{"compound": "NpSrK₂Cl₈", "space_group": "P2/m, #10", "method": "r2SCAN+rVV10", "magnetic moment [Bohr magnetons per atom]": 0.25}